Computed values

With DFT (r2SCAN), we obtain for PtSiP in P21 an electron mass in a direction 15° away from the perpendicular to the b–c plane of 0.33 m_0 and a m$_{e}$* perpendicular to that axis of 1.9 m_0.
Calculations on SrNb(BO$_{3}$)$_{2}$ in P$\bar{1}$ with DFT (r2SCAN) yield a conduction-band effective mass at 3° to the b direction of 1.9 m_0, an electron mass in a direction 18° away from the perpendicular to the b–c plane of 5.0 m_0 and a m$_{e}$* (5° from c*) of 49 m_0.
Calculations on Pb(AsF6)2 in P-4m2 with r²SCAN+rVV10 yield a m$_{n}$* parallel to the (001) plane of 1.3 m_0 and an electron effective mass along the c axis of 2.0 m_0.
Calculations on CsTbBeSe$_{3}$ in Cmcm with r²SCAN+rVV10 yield a m$_{e}$* along a of 0.27 m_0, an electron effective mass along the c axis of 1.3 m_0 and an electron mass parallel to the b-axis of 1.3 m_0.
Calculations on C$_{8}$H$_{8}$Br$_{2}$N$_{2}$OSTe in P$\bar{1}$ with r²SCAN+rVV10 yield an electron effective mass along [110] of 1.2 m_0, an electron mass 12° off the [1$\bar{1}$0] direction of 8.8 m_0 and a m$_{e}$* (4° from c*) of 26 m_0.
Calculations on Tl$_{5}$YF$_{8}$ in I$\bar{4}$ with DFT (r2SCAN) yield a m$_{n}$* parallel to the (001) plane of 2.1 m_0 and an electron effective mass along the c axis of 2.8 m_0.
With r²SCAN+U, we obtain for CaNi(CO$_{3}$)$_{2}$ in R$\bar{3}$ a m$_{n}$* parallel to the (001) plane of 3.8 m_0 and an electron effective mass along the c axis of 14 m_0.
With DFT (r2SCAN), we obtain for β-AgVO3 in C2/m an electron mass parallel to the b-axis of 2.0 m_0, an electron effective mass in a direction tilted 9 degrees from the a axis of 2.1 m_0 and a m$_{e}$* (9° from c*) of 21 m_0.
Calculations on Nb$_{2}$Ir$_{2}$InSb in I$\bar{4}$2d with DFT (r2SCAN) yield a m$_{n}$* parallel to the (001) plane of 0.29 m_0 and an electron effective mass along the c axis of 0.52 m_0.
Calculations on CsLiPuTe$_{3}$ in Cmcm with r²SCAN+rVV10 yield an electron effective mass along the c axis of 2.0 m_0 and a m$_{e}$* along a of 4.6 m_0.
With DFT (r2SCAN), we obtain for SrHfN2 in I-42d a m$_{n}$* parallel to the (001) plane of 0.46 m_0 and an electron effective mass along the c axis of 0.38 m_0.
With r²SCAN+rVV10, we obtain for Rb$_{3}$LiPa$_{2}$S$_{6}$ in C2/m a m$_{e}$* (5° from c*) of 2.4 m_0, an electron effective mass in a direction tilted 5 degrees from the a axis of 4.1 m_0 and an electron mass parallel to the b-axis of 4.7 m_0.